First-principles data

Crystal; Symmetry; System; Functional; Remark; Result
InP; -; ruthenium dopant on an indium site (RuIn), net spin 0 μB at charge +1 and 1 μB at charge 0; DD-r²SCAN; "from an extrapolated curve; such barriers missed their lab check, and real ones can be far lower"; classical capture barrier from the configuration-coordinate curves (electron capture at charge +1) 0.23 eV
AlN; -; cobalt dopant on an aluminum site (CoAl), net spin 5 μB at charge +1 and 4 μB at charge 0; HISS; such barriers missed their lab check, and real ones can be far lower; "classical capture barrier from the configuration-coordinate curves (hole capture at charge 0) 0.00 eV; Marcus capture barrier (hole capture at charge 0) 0.00 eV"
m-O2Zr; -; nitrogen dopant on an oxygen site (NO), on the O site with 4 Zr neighbours at a mean 2.21 Å, net spin 1 μB at charge 0 and 0 μB at charge -1, in a metastable form at charge 0; hybrid DFT (HSE06); "one charge is never the lowest (negative U); the host also self-traps holes; from an extrapolated curve; such barriers missed their lab check, and real ones can be far lower"; classical capture barrier from the configuration-coordinate curves (hole capture at charge -1) 0.04 eV
zinc blende Si0.5Ge0.5; -; phosphorus–vacancy defect pair (PSi–VSi), an ordered alloy, net spin 2 μB at charge -1 and 1 μB at charge -2; DFT (r2SCAN); "the same atoms are lower as another defect; the spin is unsure; from an extrapolated curve; such barriers missed their lab check, and real ones can be far lower"; classical capture barrier from the configuration-coordinate curves (electron capture at charge -1) 0.00 eV
cubic In2O3; -; fluorine–vacancy defect pair (FO–VIn), on the In site with 6 O neighbours at a mean 2.19 Å, net spin 1 μB at charge +1 and 0 μB at charge 0; hybrid DFT (HSE06); "one charge is never the lowest (negative U); a lower electronic state was found; the host also self-traps holes; from an extrapolated curve; such barriers missed their lab check, and real ones can be far lower"; classical capture barrier from the configuration-coordinate curves (hole capture at charge 0) 0.05 eV
α-quartz GeO2; P3121, No. 152; boron dopant on a germanium site (BGe), net spin 1 μB at charge 0 and 0 μB at charge -1; DD-r²SCAN; "the carrier changes its orbital on the way; one vibration describes it poorly; from an extrapolated curve; such barriers missed their lab check, and real ones can be far lower"; classical capture barrier from the configuration-coordinate curves (electron capture at charge 0) 1.58 eV
4H-CSi; P63mc, No. 186; iron dopant on a silicon site (FeSi), on the hexagonal site of Si, net spin 3 μB at charge +1 and 4 μB at charge 0; HISS; "the spin is unsure; from an extrapolated curve; such barriers missed their lab check, and real ones can be far lower"; classical capture barrier from the configuration-coordinate curves (hole capture at charge 0) 0.05 eV
ordered Hf0.5Zr0.5O2; Pc, No. 7; tantalum–hydrogen defect pair (Ta_Hf–H_i), net spin 1 μB at charge -1 and 0 μB at charge -2, in a metastable form at charge -2; DD-r²SCAN; "a lower electronic state was found; such barriers missed their lab check, and real ones can be far lower"; "classical capture barrier from the configuration-coordinate curves (electron capture at charge -1) 0.06 eV; Marcus capture barrier (electron capture at charge -1) 0.06 eV"